GGA-PBEsol predicts that Mn diffusion along the coincidence interface of Cu(111) with Ti(0001) (matched at 4:3 surface cells, rotated by 30°, Ti strained by -0.6% and -0.6%) (remark: the same calculation in r2SCAN missed its lab check; an idealized interface) has a substitutional Mn energy relative to the most stable Mn site there of 0.00 eV and an E(Mn_Cu + V_Cu pair) − E(most stable Mn state there) of 0.68 eV.

r²SCAN gives boundary diffusion of Mn in fcc Rh along the Σ11 (113)[1-10] symmetric tilt boundary (remark: this method missed its lab check) a substitutional Mn energy relative to the most stable Mn site there of 0.00 eV, an E(Mn_Rh + V_Rh pair) − E(most stable Mn state there) of 1.36 eV and a relative energy of the Mn interstitial or interstitialcy, referenced to the most stable Mn state there of 2.87 eV.